Rb3Ag4Br9 in R-3m was studied in r2SCAN+rVV10, where its ε$_2$ at 0.5 eV excluding the intraband (Drude) term equals 25, its ε$_2$ at 0.75 eV excluding the intraband (Drude) term equals 7.7, its ε$_2$ at 1 eV excluding the intraband (Drude) term equals 6.2, its ε$_2$ at 1.25 eV excluding the intraband (Drude) term equals 1.4, its ε$_2$ at 1.5 eV excluding the intraband (Drude) term equals 1.0 and its ε$_2$ at 2 eV excluding the intraband (Drude) term equals 0.53.
Within r2SCAN+rVV10, Bi$_3$Se$_4$ in C2/m is found to have an ε$_2$ at 0.5 eV excluding the intraband (Drude) term of 10, an ε$_2$ at 0.75 eV excluding the intraband (Drude) term of 12, an ε$_2$ at 1 eV excluding the intraband (Drude) term of 9.0, an ε$_2$ at 1.25 eV excluding the intraband (Drude) term of 6.0, an ε$_2$ at 1.5 eV excluding the intraband (Drude) term of 5.6 and an ε$_2$ at 2 eV excluding the intraband (Drude) term of 13.
Sr3Ga11 in Immm was studied in r²SCAN, where its ε$_2$ at 0.5 eV excluding the intraband (Drude) term equals 103, its ε$_2$ at 0.75 eV excluding the intraband (Drude) term equals 56, its ε$_2$ at 1 eV excluding the intraband (Drude) term equals 40, its ε$_2$ at 1.25 eV excluding the intraband (Drude) term equals 29, its ε$_2$ at 1.5 eV excluding the intraband (Drude) term equals 26 and its ε$_2$ at 2 eV excluding the intraband (Drude) term equals 25.
La$_4$NiIr$_3$ in Pmm2 was studied in r²SCAN, where its ε$_2$ at 0.5 eV excluding the intraband (Drude) term equals 31, its ε$_2$ at 0.75 eV excluding the intraband (Drude) term equals 31, its ε$_2$ at 1 eV excluding the intraband (Drude) term equals 32, its ε$_2$ at 1.25 eV excluding the intraband (Drude) term equals 34, its ε$_2$ at 1.5 eV excluding the intraband (Drude) term equals 32 and its ε$_2$ at 2 eV excluding the intraband (Drude) term equals 28.
MgZn2Ga in P4/mmm was studied in r²SCAN, where its ε$_2$ at 0.5 eV excluding the intraband (Drude) term equals 38, its ε$_2$ at 0.75 eV excluding the intraband (Drude) term equals 19, its ε$_2$ at 1 eV excluding the intraband (Drude) term equals 22, its ε$_2$ at 1.25 eV excluding the intraband (Drude) term equals 37, its ε$_2$ at 1.5 eV excluding the intraband (Drude) term equals 34 and its ε$_2$ at 2 eV excluding the intraband (Drude) term equals 32.
Within r²SCAN, Hf$_2$RhPd in C2/m is found to have an ε$_2$ at 0.5 eV excluding the intraband (Drude) term of 61, an ε$_2$ at 0.75 eV excluding the intraband (Drude) term of 44, an ε$_2$ at 1 eV excluding the intraband (Drude) term of 36, an ε$_2$ at 1.25 eV excluding the intraband (Drude) term of 28, an ε$_2$ at 1.5 eV excluding the intraband (Drude) term of 23 and an ε$_2$ at 2 eV excluding the intraband (Drude) term of 19.
Ba$_4$Pd$_3$Au in Pmm2 was studied in r²SCAN, where its ε$_2$ at 3 eV excluding the intraband (Drude) term equals 9.8 and its ε$_2$ at 5 eV excluding the intraband (Drude) term equals 4.0.
SrCuP in P6$_3$/mmc was studied in r²SCAN, where its ε$_2$ at 0.5 eV excluding the intraband (Drude) term equals 0.01, its ε$_2$ at 0.75 eV excluding the intraband (Drude) term equals 0.01, its ε$_2$ at 1 eV excluding the intraband (Drude) term equals 0.05, its ε$_2$ at 1.25 eV excluding the intraband (Drude) term equals 0.05, its ε$_2$ at 1.5 eV excluding the intraband (Drude) term equals 0.14 and its ε$_2$ at 2 eV excluding the intraband (Drude) term equals 8.0.
Within r²SCAN, MnCo$_3$ in I4/mmm is found to have an ε$_2$ at 3 eV excluding the intraband (Drude) term of 14 and an ε$_2$ at 5 eV excluding the intraband (Drude) term of 7.7.
Within r²SCAN, Mg$_2$Ti$_2$Pt$_3$ in R3m is found to have an ε$_2$ at 3 eV excluding the intraband (Drude) term of 12 and an ε$_2$ at 5 eV excluding the intraband (Drude) term of 8.8.
Within r²SCAN, NbVZn$_4$ in F$\bar{4}$3m is found to have an ε$_2$ at 3 eV excluding the intraband (Drude) term of 17 and an ε$_2$ at 5 eV excluding the intraband (Drude) term of 7.5.
Within r²SCAN, LaPd$_4$Ag$_2$ in I4/mmm is found to have an ε$_2$ at 0.5 eV excluding the intraband (Drude) term of 54, an ε$_2$ at 0.75 eV excluding the intraband (Drude) term of 35, an ε$_2$ at 1 eV excluding the intraband (Drude) term of 36, an ε$_2$ at 1.25 eV excluding the intraband (Drude) term of 31, an ε$_2$ at 1.5 eV excluding the intraband (Drude) term of 20 and an ε$_2$ at 2 eV excluding the intraband (Drude) term of 17.
Within r²SCAN, Y$_6$TeSe$_2$S$_3$ in C2/m is found to have an ε$_2$ at 3 eV excluding the intraband (Drude) term of 2.8 and an ε$_2$ at 5 eV excluding the intraband (Drude) term of 6.5.
Within r²SCAN, Zr$_6$PtAl$_2$ in P$\bar{6}$2m is found to have an ε$_2$ at 3 eV excluding the intraband (Drude) term of 14 and an ε$_2$ at 5 eV excluding the intraband (Drude) term of 9.0.
Within r²SCAN, Mg$_4$ZrNb$_3$N$_8$ in R$\bar{3}$m is found to have an ε$_2$ at 3 eV excluding the intraband (Drude) term of 8.8 and an ε$_2$ at 5 eV excluding the intraband (Drude) term of 3.6.
Within r²SCAN, Sc$_2$CuZn$_5$ in Cmcm is found to have an ε$_2$ at 3 eV excluding the intraband (Drude) term of 9.7 and an ε$_2$ at 5 eV excluding the intraband (Drude) term of 8.1.